First-principles data

trigonal NbSnS4 (P-3m1)
functional: r²SCAN+rVV10
energy of formation: -0.9 eV/atom